We ran r²SCAN on V5Al (space group Cmmm) (at 10 GPa) and found that its lattice parameter a is 4.244 angstrom, its unit-cell parameter b is 12.16 angstrom, its c is 2.999 angstrom, its crystal density is 6.045 g/cm^3, its mean nearest-neighbor separation is 2.480 angstrom and its shortest Al–neighbor distance in the first coordination shell is 2.598 angstrom.